Simulation summary

Calculations on an N atom (in C6H15HfN2; bonded to 2 C and Hf; accepting an H bond from O) of the adsorbed product of the step O-Hf(NEtMe)3* → O-Hf(NEtMe)(NMeCHMe)* + HNEtMe (earlier: Hf(NEtMe)4 binds at O-H and loses NEtMe as HNEtMe) on hydroxylated α-cristobalite SiO2(101) (single silanols, 4.9 OH/nm²) (0.61 nm⁻² coverage) with HSE06 ΔSCF on r2SCAN+rVV10 geometries (remark: not checked against measurements; the product may have lower forms) yield a core-level N 1s binding-energy shift (relative to N bonded to 2 C and Hf in gaseous Hf(NEtMe)4) of 0.40 eV.